When trigonal InGa3Se3S in P3m1 (+1.5% uniaxial strain along [0001]) is calculated with PET-OMat-S+D3(BJ) (machine-learned potential), the atomic volume is 25.3 Å^3/atom. We ran revTPSS on rhombohedral LiTaSe3 in R-3c (remark: doubtful) and found that its average DOS within approximately ±0.2 eV of the Fermi level is 0.093 states/eV per atom. When orthorhombic K3TaNb2O9 in Amm2 (+4.5% biaxial strain in the (100) plane, other dimensions held) is calculated with mBJ, the calculated min. direct gap is 3.809 eV. We ran PBE on tetragonal AlB3N4 in P-4m2 (-1.5% biaxial strain in the (110) plane) and found that its direction-averaged hole mass mh (harmonic mean) is 0.833 mₑ, its E_strained − E_unstrained is 7.093 meV/atom and its average in-plane stress (σxx + σyy)/2 (tensile > 0) is -10.16 GPa.